{"compound": "C₂₄H₁₆S₂", "space_group": "P2₁/c", "method": "HSE06+D3", "mean electron mass [m_e]": 1.96}
{"compound": "Na₂InBiI₆", "space_group": "R3", "system": "biaxially strained by +1% in the (0001) plane", "method": "DFT (PBEsol)", "remark": "doubtful", "mean electron mass [m_e]": 0.55}
{"compound": "Cu₂ZnTiS₂Se₂", "space_group": "Fmm2", "method": "hybrid DFT (HSE06)", "mean electron mass [m_e]": 1.13}
{"compound": "CsK₅Sb₂", "space_group": "P3m1", "method": "DFT (PBEsol)", "mean electron mass [m_e]": 0.12}